Within r2SCAN meta-GGA, MgCdZn2O4 in Pm is found to have a density of 5.36 g/cm3, a decomposition energy ΔEd (compound minus competing phases) of 70 meV atom⁻¹ and an atomization energy per atom of 3.94 eV/atom.
Zn2SiO4 in I-42d was studied in r2SCAN meta-GGA, where its density equals 4.66 g/cm3, its decomposition energy ΔEd (compound minus competing phases) equals 15 meV atom⁻¹ and its atomization energy per atom equals 4.93 eV/atom. Measurements on Zn2SiO4 (willemite, R-3) find a density of 4 g/cm³ (specific gravity of mineral).
Pd2Se in Pnma was studied in r2SCAN meta-GGA, where its density equals 9.70 g/cm3, its decomposition energy ΔEd (compound minus competing phases) equals 103 meV atom⁻¹, its atomization energy per atom equals 3.75 eV/atom and its total density of states (TDOS) at EF equals 0.56 per eV per atom.
YZr2Ga in Cmcm was studied in r2SCAN meta-GGA, where its density equals 5.98 g/cm3, its decomposition energy ΔEd (compound minus competing phases) equals 44 meV atom⁻¹, its atomization energy per atom equals 4.95 eV/atom and its total density of states (TDOS) at EF equals 0.95 per eV per atom.
Within r2SCAN meta-GGA, Ti3O3N2 in Cmcm is found to have a density of 3.99 g/cm3, a decomposition energy ΔEd (compound minus competing phases) of 14 meV atom⁻¹ and an atomization energy per atom of 6.62 eV/atom.
Ba3GeCl2 in C2/m was studied in r²SCAN+rVV10, where its density equals 4.27 g/cm3, its decomposition energy ΔEd (compound minus competing phases) equals 31 meV atom⁻¹ and its atomization energy per atom equals 4.04 eV/atom.
Within r²SCAN+U, spinel CoRh2O4 is found to have a density of 7.04 g/cm3 and a decomposition energy ΔEd (compound minus competing phases) of -44 meV atom⁻¹.
Within r2SCAN meta-GGA, Be15MnS16 in I-43m is found to have a density of 2.45 g/cm3, a decomposition energy ΔEd (compound minus competing phases) of 20 meV atom⁻¹ and an atomization energy per atom of 4.55 eV/atom.